Simulation summary

Compound  Symmetry  System  Functional  Remark  Result
(001) orthorhombic intermetallic TaNb2 surface  #69  7.0 Å slab  PBE  -  surface energy 2.04 J/m2
trigonal WMoP2Cl2  #156  neutral vacancy on the chlorine sublattice (next to 3 W), in-plane strain: +2.25% biaxial, plane: (0001), cell size: 24 atoms, μ_i = μ_i(pure element)  rev-vdW-DF2  doubtful: it includes the strain energy of another functional's geometry  formation energy E_f 2.91 eV